Q: What does PBEsol+D3(BJ) give for GaAlS3 [R-3c]?
A: The theoretical smallest valence-to-conduction band gap at the same k-point is 1.383 eV.